Relaxed structures from a DFT study of Hf on Ta's site at the 1/2⟨111⟩ screw dislocation in Ta (Im-3m)

They can include metastable forms and reference structures, such as a clean host or a free molecule. Learned potentials proposed many of the starting structures, and made any amorphous part.

The defect in the perfect supercell (HfTa215), relaxed in PBEsol with the first 36 atoms held:
216
Lattice="21.4369 0 -0.9474 12.0583 20.8855 0 0 0 8.5265" pbc="T T T"
Ta 8.039 9.283 0
Ta 12.058 11.603 0
Ta 24.117 13.924 0
Ta 20.097 16.244 0
Ta 10.719 9.283 0.947
Ta 6.699 11.603 0.947
Ta 18.757 13.924 0.947
Ta 22.777 16.244 0.947
Ta 9.379 6.962 1.895
Ta 9.379 11.603 1.895
Ta 21.437 13.924 1.895
Ta 21.437 18.565 1.895
Ta 8.039 9.283 2.842
Ta 12.058 11.603 2.842
Ta 24.117 13.924 2.842
Ta 20.097 16.244 2.842
Ta 10.719 9.283 3.79
Ta 6.699 11.603 3.79
Ta 18.757 13.924 3.79
Ta 22.777 16.244 3.79
Ta 9.379 6.962 4.737
Ta 9.379 11.603 4.737
Ta 21.437 13.924 4.737
Ta 21.437 18.565 4.737
Ta 8.039 9.283 5.684
Ta 12.058 11.603 5.684
Ta 24.117 13.924 5.684
Ta 20.097 16.244 5.684
Ta 10.719 9.283 6.632
Ta 6.699 11.603 6.632
Ta 18.757 13.924 6.632
Ta 22.777 16.244 6.632
Ta 9.379 6.962 7.579
Ta 9.379 11.603 7.579
Ta 21.437 13.924 7.579
Ta 21.437 18.565 7.579
Ta 8.041 0 0
Ta 4.024 2.32 0
Ta 12.056 2.321 0.001
Hf 20.097 2.321 0
Ta 8.04 4.642 0
Ta 16.068 4.646 0
Ta 4.024 6.964 0
Ta 12.056 6.964 0
Ta 20.097 6.972 0
Ta 16.077 9.286 0
Ta 24.119 9.286 0
Ta 20.097 11.606 0
Ta 8.038 13.922 0
Ta 16.078 13.923 0
Ta 12.058 16.24 0
Ta 28.134 16.241 0
Ta 16.082 18.563 0
Ta 24.115 18.564 0
Ta 28.126 20.881 0
Ta 10.717 0 0.947
Ta 6.702 2.32 0.947
Ta 14.734 2.321 0.947
Ta 2.689 4.646 0.948
Ta 10.717 4.642 0.948
Ta 6.701 6.963 0.947
Ta 14.734 6.964 0.947
Ta 22.779 6.965 0.947
Ta 18.758 9.287 0.947
Ta 14.738 11.604 0.948
Ta 22.777 11.605 0.947
Ta 10.718 13.921 0.948
Ta 26.796 13.923 0.948
Ta 14.739 16.242 0.948
Ta 10.719 18.555 0.947
Ta 18.76 18.564 0.947
Ta 26.792 18.563 0.947
Ta 14.748 20.881 0.947
Ta 18.732 4.684 0.964
Ta 30.789 20.842 0.966
Ta 1.39 2.319 1.909
Ta 9.379 2.321 1.895
Ta 17.419 2.321 1.89
Ta 5.364 4.644 1.894
Ta 13.394 4.644 1.895
Ta 21.436 4.639 1.889
Ta 17.412 6.973 1.901
Ta 5.361 9.284 1.894
Ta 13.397 9.284 1.895
Ta 21.438 9.287 1.894
Ta 17.417 11.604 1.895
Ta 25.457 11.604 1.894
Ta 13.398 13.922 1.895
Ta 9.379 16.24 1.895
Ta 17.419 16.243 1.895
Ta 25.456 16.243 1.895
Ta 13.4 18.562 1.894
Ta 29.47 18.555 1.902
Ta 17.422 20.882 1.894
Ta 25.452 20.883 1.895
Ta -0.001 0.002 2.836
Ta 8.041 -0.001 2.842
Ta 16.073 -0.001 2.842
Ta 4.032 2.321 2.847
Ta 12.058 2.321 2.841
Ta 8.04 4.642 2.843
Ta 16.074 4.642 2.842
Ta 4.023 6.965 2.841
Ta 12.057 6.963 2.843
Ta 20.099 6.966 2.842
Ta 16.076 9.285 2.843
Ta 24.117 9.283 2.841
Ta 20.097 11.605 2.843
Ta 8.039 13.922 2.843
Ta 16.078 13.924 2.842
Ta 12.059 16.24 2.842
Ta 28.135 16.242 2.843
Ta 16.081 18.562 2.841
Ta 24.115 18.564 2.843
Ta 20.097 2.321 2.882
Ta 10.718 -0.001 3.789
Ta 6.703 2.321 3.79
Ta 14.734 2.321 3.788
Ta 2.683 4.645 3.789
Ta 10.718 4.642 3.789
Ta 18.755 4.647 3.795
Ta 6.701 6.963 3.79
Ta 14.737 6.962 3.791
Ta 22.78 6.966 3.787
Ta 18.758 9.284 3.791
Ta 14.737 11.604 3.79
Ta 22.777 11.604 3.789
Ta 10.719 13.922 3.79
Ta 26.796 13.922 3.79
Ta 14.738 16.244 3.788
Ta 10.72 18.562 3.789
Ta 18.758 18.564 3.79
Ta 26.795 18.565 3.792
Ta 14.741 20.882 3.789
Ta 30.812 20.88 3.795
Ta 5.36 -0.001 4.738
Ta 13.398 0 4.736
Ta 1.347 2.32 4.741
Ta 9.379 2.321 4.737
Ta 17.411 2.321 4.732
Ta 5.359 4.642 4.738
Ta 13.398 4.643 4.736
Ta 21.44 4.647 4.731
Ta 17.416 6.966 4.739
Ta 5.36 9.284 4.737
Ta 13.398 9.283 4.737
Ta 21.437 9.284 4.735
Ta 17.418 11.604 4.737
Ta 25.457 11.604 4.736
Ta 13.398 13.923 4.737
Ta 9.379 16.243 4.739
Ta 17.418 16.244 4.737
Ta 25.456 16.244 4.737
Ta 13.4 18.561 4.735
Ta 29.473 18.561 4.74
Ta 20.097 2.321 5.645
Ta 8.04 -0.001 5.684
Ta 4.024 2.321 5.686
Ta 12.055 2.321 5.684
Ta 8.039 4.642 5.684
Ta 16.075 4.645 5.685
Ta 4.021 6.962 5.682
Ta 12.058 6.963 5.684
Ta 20.096 6.965 5.685
Ta 16.078 9.283 5.686
Ta 24.118 9.285 5.683
Ta 20.097 11.605 5.684
Ta 8.039 13.923 5.685
Ta 16.078 13.923 5.684
Ta 12.058 16.244 5.683
Ta 28.136 16.244 5.686
Ta 16.079 18.565 5.683
Ta 24.115 18.564 5.684
Ta 12.062 20.88 5.678
Ta 28.133 20.882 5.685
Ta 2.684 -0.001 6.632
Ta 10.717 0 6.631
Ta 18.759 0.002 6.638
Ta 6.7 2.321 6.633
Ta 14.726 2.321 6.627
Ta 2.684 4.642 6.632
Ta 10.717 4.642 6.631
Ta 18.758 4.64 6.638
Ta 6.701 6.963 6.631
Ta 14.735 6.965 6.633
Ta 22.783 6.973 6.625
Ta 18.758 9.287 6.632
Ta 14.738 11.603 6.632
Ta 22.777 11.605 6.631
Ta 10.718 13.923 6.631
Ta 26.796 13.923 6.633
Ta 14.739 16.242 6.631
Ta 10.718 18.562 6.632
Ta 18.759 18.564 6.631
Ta 26.793 18.562 6.632
Ta 5.364 -0.002 7.579
Ta 1.338 2.32 7.584
Ta 9.379 2.321 7.579
Ta 17.367 2.321 7.566
Ta 5.363 4.644 7.579
Ta 13.394 4.645 7.58
Ta 21.463 4.686 7.561
Ta 17.416 6.965 7.58
Ta 5.36 9.284 7.579
Ta 13.397 9.284 7.579
Ta 21.437 9.287 7.579
Ta 17.417 11.605 7.579
Ta 25.457 11.604 7.578
Ta 13.399 13.923 7.579
Ta 9.378 16.24 7.58
Ta 17.418 16.243 7.579
Ta 25.455 16.243 7.58
Ta 13.404 18.555 7.573
Ta 29.474 18.562 7.58
Ta 25.452 20.882 7.58
Ta 12.084 20.843 8.51
